Calculated properties

According to r2SCAN shifted to the HSE06 gap, GaPbAg2F8 (P2/m) has a refractive index n (λ → ∞) of 2.26, an optical dielectric constant of 5.11, a refractive index n (λ = 589 nm) of 1.54, a long-wavelength Δn of 1.394, a birefringence at a wavelength of 589 nm of 0.741 and a direct optical absorption onset E_onset at 1 μm⁻¹ of 1.03 eV.
According to r2SCAN shifted to the HSE06 gap + spin-orbit coupling, CdPb2I6 (P-31m) has a refractive index n (λ → ∞) of 2.46, an optical dielectric constant of 6.05, a refractive index n (λ = 589 nm) of 2.72, a long-wavelength Δn of 0.097, a birefringence at a wavelength of 589 nm of 0.163 and a direct optical absorption onset E_onset at 1 μm⁻¹ of 2.61 eV.
According to r2SCAN+rVV10 shifted to the HSE06 gap, Cs3NdHo2Se6 (C2/m) has a refractive index n (λ → ∞) of 2.29, an optical dielectric constant of 5.22, a refractive index n (λ = 589 nm) of 2.43, a long-wavelength Δn of 0.077, a birefringence at a wavelength of 589 nm of 0.109 and an Abbe coefficient of 11.
At the r2SCAN shifted to the HSE06 gap level, PdCaF4 (I4/mcm) shows a refractive index n (λ → ∞) of 1.63, an optical dielectric constant of 2.65, a refractive index n (λ = 589 nm) of 1.65, a long-wavelength Δn of 0.064, a birefringence at a wavelength of 589 nm of 0.072 and an Abbe coefficient of 43.